Task: estimate the r2SCAN result for NiPdCu2 (P4/mmm).
Answer: imaginary part of the dielectric constant due to interband transitions at 0.5 eV 66, imaginary part of the dielectric constant due to interband transitions at 0.75 eV 42, imaginary part of the dielectric constant due to interband transitions at 1 eV 54, imaginary part of the dielectric constant due to interband transitions at 1.25 eV 40, imaginary part of the dielectric constant due to interband transitions at 1.5 eV 30 and imaginary part of the dielectric constant due to interband transitions at 2 eV 18